First-principles data

Formula  Space group  Theory  Result
HfNi$_{2}$Pd  P4/mmm  r2SCAN  magnitude of the Ni quadrupole coupling constant 15.0 MHz; highest ν$_{NQR}$(Ni) 7.98 MHz; palladium electric field gradient (V$_{zz}$) -7.46 ×10²¹ V/m²; quadrupole asymmetry parameter for palladium 0.00; magnitude of the Pd quadrupole coupling constant 119 MHz; highest ν$_{NQR}$(Pd) 35.7 MHz
TiMoAs$_{4}$  Cm  r2SCAN  magnitude of the Mo quadrupole coupling constant 3.41 MHz; highest ν$_{NQR}$(Mo) 0.917 MHz
Ni$_{5}$CuGe$_{2}$  Pbam  r2SCAN  magnitude of the Ge quadrupole coupling constant 6.13 MHz; highest ν$_{NQR}$(Ge) 1.00 MHz
K$_{3}$Mn$_{2}$Cl$_{2}$F$_{5}$  I4/mmm  r2SCAN+U  magnitude of the Cl quadrupole coupling constant 10.0 MHz; highest ν$_{NQR}$(Cl) 5.00 MHz
Sr$_{4}$Mg  I4/m  r2SCAN  magnitude of the Mg quadrupole coupling constant 0.651 MHz; highest ν$_{NQR}$(Mg) 0.195 MHz
MnSbSe$_{2}$I  C2/m  r2SCAN+rVV10  magnitude of the I quadrupole coupling constant 272 MHz; highest ν$_{NQR}$(I) 81.5 MHz
MgAu$_{5}$Bi  P4/mmm  r2SCAN  magnitude of the Bi quadrupole coupling constant 123 MHz; highest ν$_{NQR}$(Bi) 20.6 MHz
CaSbS$_{3}$  Pnma  r2SCAN  magnitude of the Sb quadrupole coupling constant 78.0 MHz; highest ν$_{NQR}$(Sb) 23.4 MHz
Ba$_{2}$Zn$_{3}$Sn$_{4}$Ge  P$\bar{4}$m2  r2SCAN  magnitude of the Ge quadrupole coupling constant 45.2 MHz; highest ν$_{NQR}$(Ge) 7.53 MHz
ordered CaMgGe$_{0.5}$Si$_{0.5}$  P$\bar{6}$m2  r2SCAN  magnitude of the Ge quadrupole coupling constant 16.8 MHz; highest ν$_{NQR}$(Ge) 2.80 MHz; silicon electric field gradient (V$_{zz}$) 1.27 ×10²¹ V/m²; quadrupole asymmetry parameter for silicon 0.00
RbCaMnCl$_{5}$  C2/c  r2SCAN+U+rVV10  magnitude of the Ca quadrupole coupling constant 2.85 MHz; highest ν$_{NQR}$(Ca) 0.609 MHz; manganese electric field gradient (V$_{zz}$) 1.84 ×10²¹ V/m²; quadrupole asymmetry parameter for manganese 0.90; magnitude of the Mn quadrupole coupling constant 14.7 MHz; highest ν$_{NQR}$(Mn) 3.95 MHz
Ba$_{2}$LaTeO$_{6}$  I4/m  r2SCAN  magnitude of the La quadrupole coupling constant 1.78 MHz; highest ν$_{NQR}$(La) 0.381 MHz; tellurium electric field gradient (V$_{zz}$) 0.33 ×10²¹ V/m²; quadrupole asymmetry parameter for tellurium 0.00
Ni$_{7}$AlAs$_{2}$  I4/mmm  r2SCAN  magnitude of the As quadrupole coupling constant 2.51 MHz; highest ν$_{NQR}$(As) 1.25 MHz
Mg$_{2}$Pd$_{8}$Ga  C2/m  r2SCAN  magnitude of the Ga quadrupole coupling constant 13.4 MHz; highest ν$_{NQR}$(Ga) 7.26 MHz
La$_{10}$Ga$_{3}$Ge$_{3}$  P$\bar{6}$2m  r2SCAN  magnitude of the Ge quadrupole coupling constant 41.6 MHz; highest ν$_{NQR}$(Ge) 6.93 MHz
SrLa$_{2}$Ir  R$\bar{3}$m  r2SCAN  magnitude of the La quadrupole coupling constant 8.38 MHz; highest ν$_{NQR}$(La) 1.80 MHz
LaMgInSe3  Cmcm  r2SCAN+rVV10  magnitude of the Mg quadrupole coupling constant 6.18 MHz; highest ν$_{NQR}$(Mg) 1.83 MHz; indium electric field gradient (V$_{zz}$) -2.01 ×10²¹ V/m²; quadrupole asymmetry parameter for indium 0.73; magnitude of the In quadrupole coupling constant 37.6 MHz; highest ν$_{NQR}$(In) 5.98 MHz
SrIrPdSi$_{2}$  I$\bar{4}$m2  r2SCAN  magnitude of the Pd quadrupole coupling constant 47.4 MHz; highest ν$_{NQR}$(Pd) 14.2 MHz; silicon electric field gradient (V$_{zz}$) -2.04 ×10²¹ V/m²; quadrupole asymmetry parameter for silicon 0.62
VPt6Zn  P4/mmm  r2SCAN  magnitude of the Zn quadrupole coupling constant 2.66 MHz; highest ν$_{NQR}$(Zn) 0.798 MHz
Ni$_{6}$ZnGa  P4/mmm  r2SCAN  magnitude of the Ga quadrupole coupling constant 1.17 MHz; highest ν$_{NQR}$(Ga) 0.586 MHz
Ta2AlC MAX phase  P63/mmc  r2SCAN  magnitude of the Al quadrupole coupling constant 13.9 MHz; highest ν$_{NQR}$(Al) 4.16 MHz; carbon electric field gradient (V$_{zz}$) 0.20 ×10²¹ V/m²; quadrupole asymmetry parameter for carbon 0.00
La$_{2}$CuGaAl$_{6}$  P4mm  r2SCAN  magnitude of the Ga quadrupole coupling constant 2.15 MHz; highest ν$_{NQR}$(Ga) 1.07 MHz
Na$_{3}$PtGa$_{3}$O$_{8}$  R$\bar{3}$m  r2SCAN  magnitude of the Ga quadrupole coupling constant 12.7 MHz; highest ν$_{NQR}$(Ga) 6.44 MHz
BaNi$_{2}$F$_{6}$  P$\bar{3}$1m  r2SCAN+U  magnitude of the Ni quadrupole coupling constant 1.82 MHz; highest ν$_{NQR}$(Ni) 0.910 MHz; fluorine electric field gradient (V$_{zz}$) -5.65 ×10²¹ V/m²; quadrupole asymmetry parameter for fluorine 0.56
LiInUBr$_{6}$  P$\bar{3}$1c  r2SCAN+U  magnitude of the In quadrupole coupling constant 17.8 MHz; highest ν$_{NQR}$(In) 2.97 MHz; bromine electric field gradient (V$_{zz}$) 8.97 ×10²¹ V/m²; quadrupole asymmetry parameter for bromine 0.92; magnitude of the Br quadrupole coupling constant 66.9 MHz; highest ν$_{NQR}$(Br) 37.9 MHz
La2CuAl7  P-4m2  r2SCAN  magnitude of the Cu quadrupole coupling constant 14.9 MHz; highest ν$_{NQR}$(Cu) 7.44 MHz
Mg(BF4)2  C2/m  r2SCAN+rVV10  magnitude of the B quadrupole coupling constant 0.772 MHz; highest ν$_{NQR}$(B) 0.386 MHz
Nb$_{2}$MnAl$_{3}$  P6$_{3}$/mmc  r2SCAN  magnitude of the Mn quadrupole coupling constant 13.6 MHz; highest ν$_{NQR}$(Mn) 4.06 MHz; aluminum electric field gradient (V$_{zz}$) -1.27 ×10²¹ V/m²; quadrupole asymmetry parameter for aluminum 0.34; magnitude of the Al quadrupole coupling constant 4.51 MHz; highest ν$_{NQR}$(Al) 1.32 MHz
KBaBi  P63/mmc  r2SCAN+rVV10  magnitude of the Ba quadrupole coupling constant 22.3 MHz; highest ν$_{NQR}$(Ba) 11.2 MHz; bismuth electric field gradient (V$_{zz}$) -4.64 ×10²¹ V/m²; quadrupole asymmetry parameter for bismuth 0.00; magnitude of the Bi quadrupole coupling constant 47.3 MHz; highest ν$_{NQR}$(Bi) 7.89 MHz
C$_{9}$H$_{13}$ClCuN$_{2}$O$_{3}$  P2$_{1}$  r2SCAN+rVV10  magnitude of the Cl quadrupole coupling constant 21.0 MHz; highest ν$_{NQR}$(Cl) 10.7 MHz
CaSc$_{2}$In$_{2}$  P4/mbm  r2SCAN  magnitude of the Sc quadrupole coupling constant 14.6 MHz; highest ν$_{NQR}$(Sc) 2.90 MHz; indium electric field gradient (V$_{zz}$) -16.2 ×10²¹ V/m²; quadrupole asymmetry parameter for indium 0.33; magnitude of the In quadrupole coupling constant 302 MHz; highest ν$_{NQR}$(In) 49.8 MHz
Hf$_{2}$CoRh  P4/mmm  r2SCAN  magnitude of the Co quadrupole coupling constant 5.74 MHz; highest ν$_{NQR}$(Co) 1.23 MHz; rhodium electric field gradient (V$_{zz}$) -4.86 ×10²¹ V/m²; quadrupole asymmetry parameter for rhodium 0.00